## tetragonal LaFe9Ge4 [I4/mcm, tetragonal]
r²SCAN results
average Bader charge of La: 1.54 e
average Bader charge of Fe: 0.10 e
average Bader charge of Ge: -0.60 e

## Sc5Pd6In [Immm]
r²SCAN results
interband part of Im ε(ω) at a photon energy of 0.5 eV: 107
interband part of Im ε(ω) at a photon energy of 0.75 eV: 47
interband part of Im ε(ω) at a photon energy of 1 eV: 23
interband part of Im ε(ω) at a photon energy of 1.25 eV: 13
interband part of Im ε(ω) at a photon energy of 1.5 eV: 9.5
interband part of Im ε(ω) at a photon energy of 2 eV: 6.2